With HSE06 ΔSCF on r2SCAN geometries, we obtain for a vacancy of Sn next to interstitial H in rutile SnO2 (P42/mnm) (charge -3, atom: Sn with 6 O at 1.95 to 2.16 Å, 3.1 Å from the defect) (remark: such values missed their lab check, which had only other elements) a Sn 3d binding energy shift with respect to the pristine bulk of -1.66 eV.
With PBEsol ΔSCF on r2SCAN geometries, we obtain for the C-Sn pair (C_i–Sn_Si) in diamond cubic Si (Fd-3m) (charge 0, atom: Sn with 4 Si at 2.55 to 2.67 Å, part of the defect) (remark: such values missed their lab check, which had only other elements; one k-point can split like atoms by about 0.3 eV) a Sn 3d core-level binding energy shift relative to substitutional Sn on the Si site in charge state 0 of 0.19 eV.